Calculated properties

## gas-phase reaction SiF3(OSiMe3) → SiF3 + OSiMe3
ωB97M-V//PBE0-D3(BJ) results
remark: not checked against measurements
bond dissociation enthalpy (BDE) at 298 K: 610.3 kJ/mol
Gibbs energy change on reaction at 298 K and 1 bar: 558 kJ/mol
Gibbs energy change on reaction at 500 K and 1 bar: 521 kJ/mol
Gibbs energy change on reaction at 700 K and 1 bar: 483 kJ/mol

## gas-phase reaction Hf(NHEt)(NMe2)3 → Hf(NMe2)3 + NHEt
ωB97M-V//PBE0-D3(BJ) results
remark: not checked against measurements
bond dissociation enthalpy (BDE) at 298 K: 418.1 kJ/mol
Gibbs energy change on reaction at 298 K and 1 bar: 366 kJ/mol
Gibbs energy change on reaction at 500 K and 1 bar: 328 kJ/mol
Gibbs energy change on reaction at 700 K and 1 bar: 290 kJ/mol

## gas-phase reaction BaEt2 → BaEt + Et
CCSD(T)//PBE0-D3(BJ) results
remark: not checked against measurements
bond dissociation enthalpy (BDE) at 298 K: 175.6 kJ/mol

## the gas-phase reaction ReCp(CO)2(OH2) → ReCp(CO)2 + H2O
PBE0-D3(BJ) results
remark: not checked against measurements
bond dissociation enthalpy (BDE) at 298 K: 96.6 kJ/mol
ΔS_rxn at 298 K and 1 bar: 141 J/(mol K)

## the gas-phase reaction ZrEt(NMe2)3 → ZrEt(NMe2)2 + NMe2
ωB97M-V//PBE0-D3(BJ) results
remark: not checked against measurements
bond dissociation enthalpy (BDE) at 298 K: 380.8 kJ/mol
Gibbs energy change on reaction at 298 K and 1 bar: 324 kJ/mol
Gibbs energy change on reaction at 500 K and 1 bar: 284 kJ/mol
Gibbs energy change on reaction at 700 K and 1 bar: 245 kJ/mol

## gas-phase reaction BH2(OiPr) → BH(OiPr) + H
r2SCAN-D4//PBE0-D3(BJ) results
remark: not checked against measurements
bond dissociation enthalpy (BDE) at 298 K: 413.5 kJ/mol

## gas-phase reaction Mo(PhEt)2 → Mo(PhEt) + PhEt, PhEt: ethylbenzene
r2SCAN-D4//PBE0-D3(BJ) results
remark: not checked against measurements
bond dissociation enthalpy (BDE) at 298 K: 355.3 kJ/mol

## gas-phase reaction TaF4(OEt) → TaF4 + OEt
PBE0-D3(BJ) results
remark: not checked against measurements
bond dissociation enthalpy (BDE) at 298 K: 424.9 kJ/mol
ΔS_rxn at 298 K and 1 bar: 178 J/(mol K)

## gas-phase reaction Mo(PF3)5 → Mo(PF3)4 + PF3
r2SCAN-D4//PBE0-D3(BJ) results
remark: this method missed its lab check
bond dissociation enthalpy (BDE) at 298 K: 166.8 kJ/mol

## gas-phase reaction ScCp2(NEt2) → ScCp2 + NEt2
r2SCAN-D4//PBE0-D3(BJ) results
remark: not checked against measurements
bond dissociation enthalpy (BDE) at 298 K: 291.0 kJ/mol

## gas-phase reaction Ni(C2Me2)(CO)3 → Ni(C2Me2)(CO)2 + CO, C2Me2: 2-butyne
CCSD(T)//PBE0-D3(BJ) results
bond dissociation enthalpy (BDE) at 298 K: 54.1 kJ/mol

## gas-phase reaction MgCl → Mg + Cl
CCSD(T)//PBE0-D3(BJ) results
remark: not checked against measurements
bond dissociation enthalpy (BDE) at 298 K: 305.6 kJ/mol

## gas-phase reaction SiF(OH)3 → SiF(OH)2 + OH
ωB97M-V//PBE0-D3(BJ) results
remark: not checked against measurements
bond dissociation enthalpy (BDE) at 298 K: 577.4 kJ/mol
Gibbs energy change on reaction at 298 K and 1 bar: 529 kJ/mol
Gibbs energy change on reaction at 500 K and 1 bar: 495 kJ/mol
Gibbs energy change on reaction at 700 K and 1 bar: 463 kJ/mol

## the gas-phase reaction Ge(NHtBu)4 → Ge(NHtBu)3 + NHtBu
PBE0-D3(BJ) results
remark: not checked against measurements
bond dissociation enthalpy (BDE) at 298 K: 299.8 kJ/mol
ΔS_rxn at 298 K and 1 bar: 209 J/(mol K)

## gas-phase reaction TeH(iPr) → TeH + iPr
r2SCAN-D4//PBE0-D3(BJ) results
remark: spin-orbit coupling is treated only roughly
bond dissociation enthalpy (BDE) at 298 K: 181.4 kJ/mol

## the gas-phase reaction Cu(iPrCp) → Cu + iPrCp
PBE0-D3(BJ) results
remark: not checked against measurements
bond dissociation enthalpy (BDE) at 298 K: 198.5 kJ/mol
ΔS_rxn at 298 K and 1 bar: 138 J/(mol K)